Simulation summary

compound & space group & system & functional & remark & result \\
\hline
Sn$_2$GaAu$_2$ & Cmc2$_1$ & - & DFT (r2SCAN) & - & d$_{max}$ from Ga to its first coordination shell 2.759 Å \\
KHBr2 & I4/mcm & +1.5% shear strain between [001] and [100] & DFT (PBEsol) & doubtful & hole eff. mass (directional harmonic avg.) 0.973 mₑ \\
GaMg$_2$N & R$\bar{3}$m & - & DFT (r2SCAN) & - & formation enthalpy -0.50 eV/atom \\
Ge$_5$Si$_4$C & Imm2 & - & MACE-MPA-0 (machine-learned potential) & without LO-TO splitting & highest-frequency Γ mode without LO–TO splitting 504 cm-1 \\
CoNb & Pnma & - & DFT (PBEsol) & - & length of lattice vector a 10.10 Å; lattice parameter b 4.227 Å; c 5.112 Å; ρ 9.242 g/cm^3; average distance from each atom to its closest neighbor 2.474 Å \\
CdCrO$_6$I & P$\bar{3}$1m & - & PET-OMat-S (machine-learned potential) & - & highest Γ-point phonon frequency of the simulation cell 565.3 cm-1; ΔE vs. P312 order 285.6 meV atom⁻¹ \\
Pt$_4$IrNi$_3$ & I4/mmm & - & PBEsol+DMFT & - & largest persistent d-electron local moment in the paramagnet 0.497 μ_B; max. d-shell μ$_{inst}$ 1.061 μ_B; quasiparticle mass enhancement 1.669 \\
PbGeS2O8 & R-3m & - & HSE06+BSE & - & n(589 nm) with excitonic effects 2.119 \\